{"formula": "monoclinic CuAl", "sg": "C2/m", "case": "Al self-interstitial, cell_angle_beta 125", "xc": "PBEsol + transition-state theory with r2SCAN vibrations", "remark": "the same calculation in r2SCAN missed its lab check on diffusion in compounds; its lowest form is Al on Cu's site plus Cu interstitial; the path runs obliquely to this direction", "log10(D_defect,a / cm² s⁻¹) at 300 °C": -11.2}